Rh solute in rhenium [P6<sub>3</sub>/mmc, no. 194] was studied in RPBE on r²SCAN geometries (remark: the same calculation in r2SCAN missed its lab check on differences between solutes), where its equilibrium activation energy of diffusion by vacancies, from its most stable site equals 5.00 eV. Within RPBE on r²SCAN geometries, Hf solute in osmium [P6<sub>3</sub>/mmc, no. 194] (remark: the same calculation in r2SCAN missed its lab check on differences between solutes) is found to have an equilibrium activation energy of diffusion by vacancies, from its most stable site of 5.63 eV. K solute in wolfram [Im-3m, no. 229] was studied in PBEsol on r²SCAN geometries (remark: the same calculation in r2SCAN missed its lab check on differences between solutes), where its equilibrium activation energy of diffusion by vacancies, from its most stable site equals 4.63 eV. Cd solute in hafnium metal [P6<sub>3</sub>/mmc, no. 194] was studied in PBEsol on r²SCAN geometries (remark: the same calculation in r2SCAN missed its lab check on differences between solutes), where its equilibrium activation energy of diffusion by vacancies, from its most stable site equals 3.24 eV. Within r²SCAN, dissolved Ag in Nb [Im-3m] (remark: this method missed its lab check on differences between solutes) is found to have an equilibrium activation energy of diffusion by vacancies, from its most stable site of 3.50 eV.